Calculated properties

| crystal | symmetry | case | functional | remark | net spin magnetic moment per cell [μB] | maximum local spin moment [μB] |
|---|---|---|---|---|---|---|
| WMo3S5Se3 | Pm, No. 6 | substitutional Bi on the Se site (next to 3 Mo), site fraction 1/6 | r²SCAN+D3(BJ)-ATM | doubtful: the moment doesn't fit the electron count, so bands are partly filled on this k-mesh | 0.877 | 0.107 |
| HfSiN2O | P2_1, No. 4 | substitutional Ga on the Si site, site fraction 1/6 | DFT (r2SCAN) | - | 1 | 0.428 |